Simulation summary

With DFT (PBEsol), we obtain for Fe2Sr2OSe2F2 (I4/mmm) (at a pressure of 4 GPa) (remark: doubtful: two programs disagree under PBEsol) a density of states N(E) averaged over approximately EF ± 0.2 eV of 0.558 states/eV per atom and an electron spin polarization in an energy window around EF of -19.09 %.

With HSE06 hybrid DFT, we obtain for GeSiC (P3m1) a density of states N(E) averaged over approximately EF ± 0.2 eV of 0.152 states/eV per atom.

With optPBE-vdW, we obtain for VZn7 (Fm-3m) a density of states N(E) averaged over approximately EF ± 0.2 eV of 0.412 states/eV per atom.

Calculations on Au2YGe2 (I4/mmm) with OFR2 yield a density of states N(E) averaged over approximately EF ± 0.2 eV of 0.250 states/eV per atom.

Calculations on SrLaAuGa (F-43m) (on the lattice of CaLaAuGa) with DFT-LDA yield a density of states N(E) averaged over approximately EF ± 0.2 eV of 0.631 states/eV per atom and a ⟨vF⟩ of 5.082 10⁵ m/s.

With WC, we obtain for PtTa5 (Cmmm) a density of states N(E) averaged over approximately EF ± 0.2 eV of 0.763 states/eV per atom.

Calculations on rocksalt hafnium nitride (Fm-3m) with optB88-vdW yield a density of states N(E) averaged over approximately EF ± 0.2 eV of 0.306 states/eV per atom and a ⟨vF⟩ of 10.78 10⁵ m/s.

Calculations on Pd2ZrCa (P4/mmm) with rSCAN (remark: doubtful) yield a density of states N(E) averaged over approximately EF ± 0.2 eV of 0.605 states/eV per atom and a ⟨vF⟩ of 4.660 10⁵ m/s.